| crystal | case | functional | remark | solute segregation energy with respect to the most stable solute site in bulk Rh (negative for attraction) [eV] |
|---|---|---|---|---|
| interstitial O atom at the asymmetric Σ75 interface joining (3 -4 0) and (2 -11 10) faces of fcc Rh grains, 52.2° misorientation | site ranked 52 of 164 from the most stable by a learned potential, 0.92 solute atoms per nm² | GGA-PBEsol | not checked against measurements; the solute changed the boundary's structure | -1.06 |